Formula, Symmetry, Method, Result
Am2Ca4Cl4Cu3O8, I4/mmm, r2SCAN+U+rVV10, ⟨V_Bader⟩(Ca) 12.3 Å^3; ⟨V_Bader⟩(Cu) 9.8 Å^3; ⟨V_Bader⟩(Am) 16.3 Å^3; ⟨V_Bader⟩(O) 11.8 Å^3; ⟨V_Bader⟩(Cl) 26.4 Å^3
IrPdZn6, Pmm2, DFT (r2SCAN), worst-axis ρ0λ 24.8 ×10⁻¹⁶ Ω m²